| crystal | case | method | ionization energy [eV] |
|---|---|---|---|
| zinc-blende BeO | (110) facet | r2SCAN | 7.55 |